Task: estimate the r²SCAN+D3(BJ) result for an atomically thin sheet of monoclinic ordered Hf₀.₆Zr₀.₄S₀.₄Se₁.₆ in Cm, monoclinic (thickness 1 layer).
Answer: ΔEf -1.54 eV per atom

Q: What does SOGGA give for tetragonal Ti₄Ag₃AuZn₈ in I4/mmm, tetragonal (remark: doubtful: it includes the strain energy of another functional's geometry)?
A: The ΔEf is -0.10 eV per atom.